Computed values

Compound; Symmetry; Case; Functional; WF [eV]
intermetallic TaPt8; I4/mmm; (110)-oriented surface, 5.9 Å slab; DFT (PBEsol); 5.55